At the r2SCAN+rVV10 level, the (001) surface of C8H6Br2Cl2CuN4 (space group P21/c) (ending in H (out of NH) over C, N (out of NH), H, C, C, Cl, NBr, C, CuH2, C, NBr, Cl, C, C, H, NH, C, C, NH and H) shows an isotropic surface stress f (tensile positive) of 0.0 N/m.

At the r2SCAN+rVV10 level, SbS₂(3 1 1̄) (space group C2/m, no. 12) (top layer S, then Sb) shows an isotropic surface stress f (tensile positive) of -0.3 N/m.

At the r²SCAN level, hexagonal BaVS₃(112̄0) (space group P6₃/mmc, no. 194) (top layer S, then BaVS) shows an isotropic surface stress f (tensile positive) of 0.3 N/m.

At the r²SCAN level, CaMg₂Rh(1 0 0) (space group Pnma, no. 62) (top layer Ca, then Rh) shows an isotropic surface stress f (tensile positive) of 0.4 N/m.

According to r²SCAN, Ti₅TaC₄(2 0 1̄) (space group C2/m, no. 12) (top layer a half layer of Ti, then Ti and 2 C) has an isotropic surface stress f (tensile positive) of 0.9 N/m.

According to r²SCAN, the (001) surface of CoGe2 (space group Cmce) (ending in half a plane of Ge over Ge) has an isotropic surface stress f (tensile positive) of -0.3 N/m.

At the r²SCAN level, SrMgGa₃(0 0 1) (space group I4̄m2, no. 119) (top layer a half layer of Sr, then Ga) shows an isotropic surface stress f (tensile positive) of 1.2 N/m.

At the r²SCAN level, Ta₃W(0 0 1) (space group Cmcm, no. 63) (top layer Ta₃W, then Ta₃W) shows an isotropic surface stress f (tensile positive) of 3.5 N/m.